DFT results

* zirconium silicide (Zr2Si) [#140], monocrystalline, zero surface specularity, mean over crystallographic orientations: r2SCAN + spin-orbit coupling + a Boltzmann size-effect model (remark: not checked against measurements; its bulk resistivity comes from a calculation that missed its lab check) thin-film resistivity at 295 K (5 nm thick) 48.3 μΩ cm, thin-film resistivity at 295 K (10 nm thick) 36.9 μΩ cm, thin-film resistivity at 295 K (20 nm thick) 30.7 μΩ cm, thin-film resistivity at 295 K (50 nm thick) 27.1 μΩ cm